Simulation summary

the reaction HCOOH* → COOH* + H* on Ru(0001) precovered with 1.3 dmpd per nm², 1.59 nm² cell, dmpd: 2,4-dimethylpentadienyl
functional: optB88-vdW//rev-vdW-DF2
remark: the same calculation in rev-vdW-DF2 missed its lab check on clean surfaces' barriers; the saddle has no imaginary mode on a rigid slab
reaction barrier measured from the adsorbed reactant: 0.35 eV
reverse barrier height, Eb,rev, from products at infinite separation on the surface: 0.94 eV

monoclinic zirconium(IV) oxide, Sc_Zr-C_O associate, charge 0, spin 1/2, on the O site with 3 Zr at a mean 2.09 Å, about C1 symmetry, nucleus: O with 4 Zr at 2.12 to 2.30 Å, 2.64 Å from the atom with the most spin
functional: hybrid DFT (HSE06)
remark: this charge is never the stable one
principal component of A(¹⁷O) with the smallest absolute value: -14.8 MHz
¹⁷O HFC principal value Aii (second largest in magnitude): -14.9 MHz
largest-magnitude principal value of the ¹⁷O hyperfine tensor: -29.5 MHz
core-polarisation term of the isotropic ¹⁷O HFCC: 3.52 MHz

4H-SiC(000-1) with one H on each top C atom, after adsorbing 1.0 HF per nm², 0.98 nm² cell
functional: HSE06//r2SCAN+rVV10
remark: a rebuilt layer, which a real surface needn't reach; on the hexagonally stacked one of this polytype's two terraces; r2SCAN+rVV10 missed its lab check on level shifts
E_VBM − E_vac for the upper half of the slab: -5.01 eV
LUMO energy of the top half of the slab with respect to the vacuum level: -1.52 eV

rutile SnO2 (space group P42/mnm), vanadium (V, which isn't a vacancy) on Sn's site, charge 0, spin 1/2, about D2h symmetry, nucleus: O with 3 Sn at 2.05 to 2.06 Å, 3.63 Å from the atom with the most spin, mean of 4 alike
functional: DD-PBE0 on HSE06 geometries
isotropic hyperfine interaction with the oxygen-17 nucleus: -0.72 MHz
¹⁷O anisotropic HFCC A_aniso (A∥ = A_iso + 2A_aniso): -0.21 MHz
¹⁷O quadrupolar coupling constant CQ: 6.73 MHz
integrated spin magnetization in the atom's Voronoi volume: 0.000 electrons

amorphous In-Zn oxide (In:Zn = 5:1), O atom (of a hydroxyl; neighbours In at 2.10 Å (which has 4 O), In at 2.29 Å (6 O), In at 2.38 Å (6 O); H at 1.002 Å; 1.0 Å from the defect) at interstitial H (charge +1; as a hydroxyl; nearest metals In at 2.5 Å, In at 2.7 Å, In at 2.8 Å, In at 2.8 Å and In at 2.9 Å)
functional: LAK with a full core hole on r2SCAN geometries
remark: such values missed their lab check; a learned potential made the glass
oxygen K-edge absorption threshold shift ΔE relative to the same atom in the absence of the defect: 2.11 eV
O K-edge XAS centroid shift vs. the same atom in the defect-free structure: 0.97 eV

NH3(ads) → NH2(ads) + H(ads) on Ir(111) at a CH2CHCH2 precoverage of 1.9 nm⁻², 1.03 nm² cell
functional: harmonic transition-state theory on rev-vdW-DF2
remark: this method missed its lab check on clean surfaces' barriers; any barrier to entering the layer is left out
log10 of the reactive uptake coefficient at 300 °C, excluding site blocking by the layer: -3.9

amorphous SiO2 with a surface OH density of 4.1 nm⁻², band of the bend of CH bonded to two C and Ru (the 3rd highest in wavenumber of 3 such; 5 modes per cell) at the reacting site before the step O-H* + O-Ru(EtCp)* → (O)2Ru* + EtCpH (earlier: Ru(EtCp)(dmpd) binds at O-H and loses dmpd as Hdmpd; dmpd = 2,4-dimethylpentadienyl), 1.5 nm² cell
functional: rev-vdW-DF2
remark: such values missed their lab check in r2SCAN+rVV10; one small patch, and a learned potential made the glass
intensity-weighted ⟨ν̃_harm⟩: 837 cm⁻¹

hydroxylated α-Al2O3(0001) slab bearing 15.3 bridging OH per square nanometer of surface, band of the antisymmetric C-H stretch of CH2 bonded to two C (mixed with the symmetric C-H stretch of CH3 bonded to C; one mode per cell) at the reacting site after the step O-H* + Ru(EtCp)2 → O-Ru(EtCp)* + EtCpH, 1.4 nm² cell
functional: r2SCAN+rVV10
remark: not checked against measurements; the product may have lower forms
infrared intensity I⊥ (per cell, field perpendicular to the surface plane): 11 km/mol

clean Al(111), C atom (in C6MoO5; bonded to Mo, and to 3 Al of the surface) of reacted Mo(CO)6 (split into C6MoO5 (on Al) and O (on Al)), coverage 0.91 per nm²
functional: r2SCAN on r2SCAN+rVV10 geometries
remark: other products may be lower
C Bader charge (ground state): -2.46 e
Bader charge on C in the core-hole state, including the charge of the hole: -2.27 e
change in adsorbate Bader electron population from the ground state to the core-hole state (overestimates electron transfer): 0.77

Si(100)-(2×1):Br with one Br on each dimer atom, etch step (*Si)2(*SiBr)SiBr + Cl(g) → (*Si)2SiBrCl + *SiBr• (Cl• breaking the Si-Si dimer bond), 1.18 nm² cell
functional: r2SCAN+rVV10
zero-point energy contribution to the activation energy from the adsorbed state: -0.01 eV

clean amorphous InGaZnO4 surface, one impact of a neutral 25 eV H atom, incident along the normal, on a line that passes 0.86 Å from O 2.0 Å below the top and 1.02 Å from Zn 2.0 Å below the top, slab at 0 K, at the moment of the greatest force on the projectile
functional: DFT (r2SCAN)
remark: not checked against measurements; one trajectory, not a mean; a learned potential made the glass
system potential energy measured from that of the unperturbed target and the free projectile: 3.68 eV

Ga-Zn-O in the amorphous phase (Ga:Zn at. ratio 1:2), O atom (neighbours Zn at 1.92 Å (which has 3 O), Zn at 1.98 Å (4 O), Zn at 1.99 Å (4 O), Zn at 2.04 Å (4 O)), defect-free, quenched sample 7
functional: HSE06 ΔSCF on r2SCAN geometries
remark: not checked against measurements; a learned potential made the glass
oxygen 1s core-level binding energy minus its mean value in the film without defects: 0.34 eV

H-WTe2 monolayer on a polar monolayer of CuInP2S6, √3×√3 on 1×1 cells, rotated by 30°, the polar layer strained to fit, the polar layer's dipole away from H-WTe2, which lies on its side without the Cu
functional: HSE06 on r2SCAN+rVV10 geometries
remark: not checked against measurements
calculated bandgap energy: 0.77 eV

a 4-atom Ni cluster on monolayer MoTe2, lowest form found, unreacted with the surface
functional: r2SCAN+rVV10
remark: this method missed its lab check; an atom lies within the surface; rests on an intact structure that is metastable against reacting with the surface; the flat form isn't level
ΔE per atom relative to bulk metal: 1.11 eV
cohesive energy per atom of the adsorbed cluster, including its bonding to the surface, vs. free atoms (positive = bound): 3.74 eV
energy to split into supported clusters of 2 and 2 atoms: 0.68 eV

V_Ga near the HfO2/GaN(0001) interface, 0.9 Å into the GaN from interface 1, the Ga face, (0001), of GaN against HfO2, at a site bonded to 3 N + 1 O
functional: hybrid DFT (HSE06)
remark: one site in one model; the defect moves or rebonds away from this site; includes a wider rearrangement of the stack; not converged with the cell's size; this method missed its lab check
spacing of the (q/q−1) and (q+1/q) charge transition levels, U_eff = ε(q/q−1) − ε(q+1/q), at q = +3: 1.07 eV
spacing of the (q/q−1) and (q+1/q) charge transition levels, U_eff = ε(q/q−1) − ε(q+1/q), at q = +2: 0.02 eV
spacing of the (q/q−1) and (q+1/q) charge transition levels, U_eff = ε(q/q−1) − ε(q+1/q), at q = +1: 0.72 eV
spacing of the (q/q−1) and (q+1/q) charge transition levels, U_eff = ε(q/q−1) − ε(q+1/q), at q = 0: -1.13 eV

cubic ruthenium monosilicide (space group #221), La diffusing by the vacancy mechanism, on Ru's site, paired with a vacancy of Ru
functional: PBEsol on r2SCAN geometries
remark: not checked against measurements; an upper bound; activation energies built on it missed their lab check
3D migration barrier: 3.40 eV
maximum saddle-point energy of the dopant-moving jumps, with the lowest dopant–vacancy pair as zero: 0.56 eV

monoclinic hafnium(IV) oxide, Li_i-Y_Hf associate, charge -1, spin 1/2, about C1 symmetry, nucleus: Hf with 7 O at 2.08 to 2.26 Å, 3.21 Å from the atom with the most spin
functional: hybrid DFT (HSE06)
remark: this charge is never the stable one
integrated spin magnetization in the atom's Voronoi volume: 0.155 electrons
l = 0 projected spin population in the atom's PAW sphere: 0.001 electrons
net p-electron spin within the atom's projector augmented-wave sphere: 0.003 electrons
atomic d spin population ρd (PAW sphere): 0.125 electrons

a-SiO2 of ordinary density, built by bond switching, containing one interstitial Ni atom, charge +2, Fermi level at mid-gap, mean over cells' lowest sites
functional: DD-PBE0 on r2SCAN geometries
remark: not checked against measurements; the glass is a bond-switching model
insertion energy relative to an isolated Ni atom: -1.50 eV

Si dangling bond back-bonded to three N atoms near the interface of Si3N4 on the polar faces of Al0.25Ga0.75N, 1.0 Å into the amorphous Si3N4 from interface 2, the N face, (000-1), of Al0.25Ga0.75N against Si3N4, total charge 0, reaction: Si-H + HCl → Si-Cl + H2
functional: HISS
remark: one path at one site in one model; not checked against measurements
Ea (forward): 0.76 eV
barrier height for the reverse reaction: 0.86 eV
energy difference between final and initial states, E_f − Ei: -0.10 eV

CpH adsorbed on Al/Cu-terminated θ-CuAl2(101)
functional: r2SCAN+rVV10//rev-vdW-DF2
remark: the same calculation in rev-vdW-DF2 missed its lab check on binding energies
adsorption free energy in the harmonic approximation at 200 °C and 10 Pa: 0.43 eV
adsorption free energy in the harmonic approximation at 300 °C and 10 Pa: 0.70 eV
adsorption free energy in the harmonic approximation at 400 °C and 10 Pa: 0.98 eV

slab of GaN(0001) passivated with OH on ¾ of its uppermost Ga atoms and H2O on the remaining ¼, etch step *Ga + *OH + HCl(g) + H2O(g) → *Ga-Cl + H2O(g) + H2O(g) (HCl turning OH into H2O, with H2O as the proton's relay), 1.05 nm² cell
functional: ωB97M-V//r2SCAN+rVV10
remark: not checked against measurements; a barrierless path may exist; the polar slab has an unscreened field; the saddle may be that of another motion; the surface is metastable, as it has a lower form
Ea (relative to an intermediate): 0.54 eV
transition-state energy relative to the separated reactants: -0.78 eV
activation energy of the reverse reaction, measured from an intermediate: 0.47 eV

(110)-oriented InP with a clean surface, etch step CHF3(g) → CHF2 (on 1 P) + F (on 1 In) (CHF3 breaking its C-F bond), 1.47 nm² cell
functional: transition-state theory on ωB97M-V//r2SCAN+rVV10
remark: not checked against measurements
lg(r/s⁻¹) per free surface site at 25 °C, starting from the gas at a pressure of 1 Torr: -17.6
lg(r/s⁻¹) per free surface site at 250 °C, starting from the gas at a pressure of 1 Torr: -9.3
lg(r/s⁻¹) per free surface site at 600 °C, starting from the gas at a pressure of 1 Torr: -4.6
log10 k (k in s⁻¹) at 25 °C, starting from the adsorbed state: -13.0
log10 k (k in s⁻¹) at 250 °C, starting from the adsorbed state: -2.5
log10 k (k in s⁻¹) at 600 °C, starting from the adsorbed state: 3.2

the reaction Co(CH3CH(CH2)CH3)(tmeda)Cl* → Co(tmeda)Cl* + CH3CH(CH2)CH3* on Al/Co-terminated CoAl(110), tmeda: tetramethylethylenediamine
functional: optB88-vdW//rev-vdW-DF2
remark: the same calculation in rev-vdW-DF2 missed its lab check; a bond is so stretched that an adsorbate may be little more than its pieces; no saddle was found on the path; further bonds break past the saddle
Ea along the proposed path (from the adsorbed reactant): 0.15 eV

fragmentation of adsorbed SiH2I2 into adsorbed SiH2I and one iodine adatom on the Si-terminated (112) face of tetragonal WSi2 with silicon predeposited at an areal density of 14.5 atoms/nm², 1.24 nm² cell
functional: RPBE//rev-vdW-DF2
remark: not checked against measurements; the surface itself rearranges; the layer rearranges into a lower form than its reference; an adsorbed state may be short-lived; the search may have missed a lower arrangement of the layer
energy change of the surface reaction, each species adsorbed on its own: -1.11 eV